When a C atom (in CH3AlCl; bonded to 3 H and Al) of reacted AlMe2Cl (split into CH3AlCl (on Si) and CH3 (on Si)) on bare Si(100), with buckled dimers (p(2×2)) (coverage 0.85 per nm²) is calculated with PBEsol ΔSCF on r2SCAN+rVV10 geometries (remark: its lab check passed, but had no case like this; other products may be lower), the core-level C 1s binding energy (from the vacuum level of the adsorbate-free surface, calibrated to one measured line) is 287.92 eV.
We ran r2SCAN ΔSCF on r2SCAN+rVV10 geometries on a C atom (bonded to 2 H and 2 C; the higher in binding energy of 2 such) of intact adsorbed BuSH on dried amorphous SiO2, with strained, exposed Si and 1.4 free OH per nm² (coverage 0.69 per nm²) (remark: its lab check passed, but had no case like this; one small patch, and a learned potential made the glass; the surface is metastable, as it has a lower form) and found that its core-level C 1s binding energy (from the vacuum level of the adsorbate-free surface, calibrated to one measured line) is 291.21 eV.
When a C atom (bonded to 3 H and C; one of 2 alike) of intact adsorbed iPrOH on clean Co(0001) (at a coverage of 1.19/nm²) is calculated with RPBE ΔSCF on r2SCAN+rVV10 geometries (remark: the hole is probably overscreened in this small cell), the core-level C 1s binding energy (from the Fermi level, calibrated to one measured line) is 284.88 eV.
When a C atom (bonded to H and 2 C) of intact adsorbed hexafluoroacetylacetone (enol) on F-terminated m-HfO2(-111) (18.3 F nm⁻²) (at a coverage of 0.76/nm²) is calculated with r2SCAN ΔSCF on r2SCAN+rVV10 geometries (remark: its lab check passed, but had no case like this; the surface is metastable, as it has a lower form; a bond of the surface opens), the core-level C 1s binding energy (from the vacuum level of the adsorbate-free surface, calibrated to one measured line) is 291.77 eV.
When a C atom (in C2H3O2; bonded to 2 O and C) of reacted acetic acid (split into C2H3O2 (on In and Zn) and H (on O)) on clean amorphous InGaZnO4 surface (at a coverage of 0.86/nm²) is calculated with r2SCAN ΔSCF on r2SCAN+rVV10 geometries (remark: its lab check passed, but had no case like this; one small patch, and a learned potential made the glass; other products may be lower; less sure, as electrons probably drifted into a level that the hole pulls down), the core-level C 1s binding energy (from the vacuum level of the adsorbate-free surface, calibrated to one measured line) is 294.73 eV.
We ran r2SCAN ΔSCF on r2SCAN+rVV10 geometries on a C atom (in C2H5S; bonded to 2 H, C and S) of reacted EtSH (split into C2H5S (on Ga) and H (on N)) on bare (10-10) face of GaN (at a coverage of 1.01/nm²) (remark: its lab check passed, but had no case like this; other products may be lower) and found that its core-level C 1s binding energy (from the vacuum level of the adsorbate-free surface, calibrated to one measured line) is 289.79 eV.
We ran PBEsol ΔSCF on r2SCAN+rVV10 geometries on a C atom (in CH3; bonded to 3 H, and to 3 Ru of the surface) of reacted AlHMe2 (split into CH4Al (on O and Ru) and CH3 (on Ru)) on Ru(0001)-p(2×2)-O (θ = 1/4, hcp sites) (at a coverage of 0.99/nm²) (remark: its lab check passed, but had no case like this; other products may be lower) and found that its core-level C 1s binding energy (from the Fermi level, calibrated to one measured line) is 284.04 eV.
We ran RPBE ΔSCF on r2SCAN+rVV10 geometries on a C atom (in C2H5Zn; bonded to 2 H, C and Zn) of reacted ZnEt2 (split into C2H5Zn (on Ir) and C2H5 (on Ir)) on Ir(111)-(2×2) with 0.25 ML of O in fcc sites (at a coverage of 0.98/nm²) (remark: its lab check passed, but had no case like this; other products may be lower) and found that its core-level C 1s binding energy (from the Fermi level, calibrated to one measured line) is 282.91 eV.